r²SCAN gives InClF2 (space group P4_2/mnm) a volume per atom of 17.7 Å³/atom.
r2SCAN+rVV10 predicts that Na3Sr2EuBiAs2 (space group Amm2) has an effective hole mass parallel to a of 2.9 m₀.
r²SCAN gives SrRh2B2N (space group I4/mmm) an absorptive part of the interband relative permittivity at 3 eV of 12 and an absorptive part of the interband relative permittivity at 5 eV of 5.7.
r2SCAN+U+rVV10 predicts that Tl2Fe2Br7 (space group Cm) has a thallium 6s occupation number per atom of 2.0, a mean energy of the filled thallium 6s states measured from the valence band edge of -3.28 eV, a thallium 6p occupation number per atom of 0.8, an iron 3d occupation number per atom of 6.1, a mean energy of the filled iron 3d states measured from the valence band edge of -4.49 eV and a bromine 4p occupation number per atom of 5.5.
HSE predicts that Cs4K2CuSi2O8 (space group P4_2/mnm) has a computed band gap of 3.66 eV.
r2SCAN+U gives Ag2FeScO4 (space group P-3m1) a maximum integrated spin magnetization within an atomic sphere of 4.02 μ_B.
r²SCAN predicts that CaMgAgZn2 (space group Imm2) has an E_f of -0.20 eV per atom.
r2SCAN+rVV10 gives WMo2Te2Se4 (space group P3m1) an energy above the convex hull of 65 meV/atom, a cohesive energy of 4.52 eV per atom, a theoretical density of 7.63 g cm⁻³ and a formation energy E_f calculated with spin–orbit coupling (SOC) of -0.482 eV per atom.
r²SCAN gives Mg17RhAl11 (space group Cm) a maximum ρλ over the transport axes of 24.0 ×10⁻¹⁶ Ω m².
r²SCAN gives EuNiIn4 (space group Cmcm) a maximum integrated spin magnetization within an atomic sphere of 6.85 μ_B.
r2SCAN+rVV10 predicts that Ca3EuBi2O (space group I4mm) has a volume per atom of 26.8 Å³/atom.
r²SCAN predicts that Sc5Co4Sn (space group P4/mmm) has a Vzz(Sn) of -11.6 ×10²¹ V/m² and an asymmetry parameter η of the Sn EFG tensor of 0.00.